DFT results

Crystal; Symmetry; System; Theory; Near-Fermi-level density of states (DOS, window half-width ≈ 0.4 eV) [states/eV per atom]
intermetallic VNi₅In; P4/mmm; neutral In antisite on the vanadium site, 28-atom cell; DFT-PBEsol; 0.619